freestanding HfO2 membrane with (101) faces and 5 cation layers, derived from the tetragonal P42/nmc polymorph, hkl in the 3.6 × 3.6 × 5.2 Å cell setting, 2×1 surface supercell, pristine surfaces
functional: r²SCAN+rVV10
remark: not checked against measurements
interlayer spacing between cation layers 1 and 2 (numbered from the surface, averaged over both faces): 2.877 Å
interlayer spacing between cation layers 2 and 3 (numbered from the surface, averaged over both faces): 2.925 Å

m-Hf0.5Zr0.5O2 (010) slab in vacuum (P21/c, 7 cation layers), Hf and Zr alternating from plane to plane, clean and uncapped
functional: r²SCAN+rVV10
remark: not checked against measurements
interlayer spacing between cation layers 1 and 2 (numbered from the surface, averaged over both faces): 2.397 Å
interlayer spacing between cation layers 2 and 3 (numbered from the surface, averaged over both faces): 2.644 Å
interlayer spacing between cation layers 3 and 4 (numbered from the surface, averaged over both faces): 2.596 Å

vacuum-separated ZrO2 (010) slab containing 8 cation planes and constructed from the non-centrosymmetric orthorhombic structure (space group Pca2_1), polar along c, each face carrying 2 H2O per 27 Å² surface cell
functional: r²SCAN+rVV10
remark: not checked against measurements
interlayer spacing between cation layers 1 and 2 (numbered from the surface, averaged over both faces): 2.323 Å
interlayer spacing between cation layers 2 and 3 (numbered from the surface, averaged over both faces): 2.706 Å
interlayer spacing between cation layers 3 and 4 (numbered from the surface, averaged over both faces): 2.357 Å
interlayer spacing between cation layers 4 and 5 (numbered from the surface, averaged over both faces): 2.707 Å